DFT results

transition-state theory with Eckart tunneling on PBE0-D3(BJ)//ωB97X-D3(BJ) run on gas-phase abstraction Rh(Me-amd)(CO)2 + Cl → Rh(CH3NC(CH2)NCH3)(CO)2 + HCl, Me-amd: N,N'-dimethylacetamidinate (remark: not checked against measurements; overstated, as the saddle lies below the reactants; the pair may be trapped as a complex) finished: log10 of the rate constant in cm³ molecule⁻¹ s⁻¹ (100 °C, high-pressure limit) = -9.4, log10 of the rate constant in cm³ molecule⁻¹ s⁻¹ (200 °C, high-pressure limit) = -9.4, log10 of the rate constant in cm³ molecule⁻¹ s⁻¹ (300 °C, high-pressure limit) = -9.4, log10 of the rate constant in cm³ molecule⁻¹ s⁻¹ (400 °C, high-pressure limit) = -9.5